- IrRh5 in C2/m, (100) surface, 13.3 Å film: RPBE (remark: doubtful: it includes the strain energy of another functional's geometry) specific surface energy 1.9 J/m²
- Al₅Co, (001)-cut slab, approximately 13 Å thick, {111} in cubic notation, with indium replacing the outermost aluminum: DFT (PBEsol) average nearest-neighbor distance ⟨d_NN⟩ 2.535 Å, geometric thickness (center to center of the outermost atoms) 12.89 Å, nearest-neighbour distance from a substitution site to the rest of the slab 3.070 Å
- CuS in Cmcm: DFT (PBE) DOS near E_F (about ±0.4 eV) 0.304 states/eV per atom
- Ti2Ni2GeSi in Pmn21: r2SCAN meta-GGA calculated energy band gap 0.0 eV
- Al₂SrSi₂, (112̄0)-cut slab, approximately 8 Å thick, indexed in the ordered unit cell, with Y on the outermost Sr sites: DFT (PBEsol) average nearest-neighbor distance ⟨d_NN⟩ 2.596 Å, geometric thickness (center to center of the outermost atoms) 6.541 Å, nearest-neighbour distance from a substitution site to the rest of the slab 2.843 Å
- CsBrF(110) surface in I4/mmm, slab thickness = 12.1 Å: HSE06@PBE calculated energy band gap 3.9 eV
- In₂TeSe in R3m: PBE+D3(BJ) atomic volume 32 Å^3/atom
- BN in P6̄m2, two-dimensional crystal, layer count 3: DFT-LDA ionization potential 6.0 eV
- B2 NiMn in Pm-3m, (110) surface, 8.1 Å film: MEAM (force field) specific surface energy 1.2 J/m²
- NiCo(112̄0) surface in P6̄m2, slab thickness = 4.9 Å: r2SCAN meta-GGA (remark: doubtful: it includes the strain energy of another functional's geometry) specific surface energy 2.6 J/m²
- In₄PAs₃ in Pm: DFT (PBEsol) ΔH_f -0.2 eV/atom
- monoclinic AlGaO₃(100) surface, slab thickness = 11.9 Å: DFT-LDA electron affinity 4.5 eV
- Cd3SSe2 in P-3m1, P substituting for S, 1 in 4: DFT-LDA (remark: doubtful) DOS near E_F (about ±0.4 eV) 0.277 states/eV per atom
- Nb₄TaN₅ in I4/m: DFT (PBEsol) a-axis length 6.961 Å, c-axis length 4.354 Å, D_calc 9.801 g cm⁻³, average nearest-neighbor distance ⟨d_NN⟩ 2.147 Å, separation of the closest pair of atoms 2.127 Å
- SnSi4C5 in Cm, neutral C vacancy (site 4 of 5), 30-atom cell: DFT-LDA (remark: doubtful: the moment doesn't fit the electron count, so bands are partly filled on this k-mesh) total magnetic moment per cell 1.134 Bohr magnetons, largest on-site spin moment 0.403 Bohr magnetons
- BaSiN2 in P21/c, C substituting for N (4-fold site), 1 in 16: DFT (PBE) total magnetic moment per cell 0.999 Bohr magnetons, largest on-site spin moment 0.299 Bohr magnetons
- β-Y2Si2O7 in C2/m: DFT (PBE) calculated largest spacing between adjacent energy levels near the Fermi level 4.871 eV, calculated occupied-unoccupied gap 4.871 eV
- Na₂S(110) surface in Fm3̄m, slab thickness = 11.3 Å: DFT-LDA specific surface energy 0.5 J/m²
- Bi₈TeSe₅ in P2/m: HSE06 hybrid DFT (remark: doubtful: it includes the strain energy of another functional's geometry) ΔH_mix relative to Bi₄Te₃ (R3̄m) and Bi₄Se₃ (R3̄m) 15.18 meV atom⁻¹
- InLi₃(110) surface in Fm3̄m, slab thickness = 9.4 Å: WC electron work function 3.6 eV
- rock salt ZnO(110) surface in Fm3̄m, slab thickness = 12.1 Å: DFT (PBEsol) electron affinity 5.2 eV [measured: ZnO (P63mc): electron affinity = 4.35 eV (approximate)]
- Sb4SeS2Te3 in P1: DFT-LDA (remark: doubtful: it includes the strain energy of another functional's geometry) ΔH_mix relative to Sb₄S₃Te₃ (P1) and Sb₄Se₃Te₃ (P1) 0.408 meV atom⁻¹
- PtSnS₄ in P2/m: PET-OMat-S+D3(BJ) (machine-learned potential) bulk modulus K 48 GPa
- normal spinel SnZn₂O₄, N substitutional on O, doped with 6.25% nitrogen: DFT (PBE) calculated occupied-unoccupied gap 0.000 eV